Simulation summary

PET-OMAD-S (machine-learned potential) gives In2GaBBi2Sb2 [Pmm2] a Voigt–Reuss–Hill shear modulus of 18.33 GPa, a VRH-averaged elastic modulus E of 48.61 GPa, a ν_H of 0.326, a polycrystalline longitudinal elastic wave velocity v_l of 3.235 km/s, a polycrystalline transverse sound velocity of 1.645 km/s and a Debye temperature from elastic wave velocities of 177.1 K.